First-principles data

DFT-HSE06 gives Na2MgH4 in I4/mmm (remark: without LO-TO splitting) a top zone-centre optical mode of 1501 cm⁻¹.

DFT-r2SCAN predicts that Na2LiSbS4 in I-4 (ordering with I-4 symmetry, 33% of pairs unlike) (remark: doubtful: it includes the strain energy of another functional's geometry) has a formation enthalpy of -0.68 eV/atom.

DFT-PBEsol predicts that Sr4GeSeCl2 in P2/m has a G_VRH of 16.62 GPa, an isotropic Young's modulus in the Voigt–Reuss–Hill (VRH) scheme of 41.29 GPa, a VRH Poisson's ratio of 0.242, a polycrystalline longitudinal elastic wave velocity vl of 3.528 km/s, a transverse wave speed cT in a polycrystalline solid of 2.058 km/s and a θD from elastic constants of 218.0 K.

vdW-DF-C09 predicts that MoCo2Ni in P4/mmm has a ⟨vF⟩ of 2.151 10⁵ m/s.